Simulation summary

Crystal  Symmetry  Method  Result
tetragonal CrAl3  I4/mmm  r²SCAN  free-carrier plasma frequency 4.36 eV; rms band velocity at the Fermi level 6.46 ×10⁵ m/s; bulk resistivity × electron mean free path 17.2 ×10⁻¹⁶ Ω m²; lowest plasma frequency ω_p 3.18 eV; max. plasma freq. 4.85 eV; ρλ along the most favorable axis 14.1 ×10⁻¹⁶ Ω m²
triclinic LaVON2  P1  r²SCAN  mean Bader atomic volume of lanthanum 17.4 Å^3; mean Bader atomic volume of vanadium 6.8 Å^3; mean Bader atomic volume of oxygen 11.6 Å^3; mean Bader atomic volume of nitrogen 12.3 Å^3
tetragonal Ba3In2O5Te  P4/mmm  r²SCAN  ⟨q_Bader⟩(Ba) 1.50 e; ⟨q_Bader⟩(In) 1.86 e; ⟨q_Bader⟩(O) -1.38 e; ⟨q_Bader⟩(Te) -1.35 e
orthorhombic Zr2TiIr3  Immm  r²SCAN  EFG V_zz (Zr) 3.29 ×10²¹ V/m²; η_Q(Zr) 0.88; absolute value of the nuclear quadrupole coupling constant of zirconium 14.0 MHz; highest nuclear quadrupole resonance frequency of zirconium 3.77 MHz; EFG V_zz (Ti) -1.96 ×10²¹ V/m²; η_Q(Ti) 0.90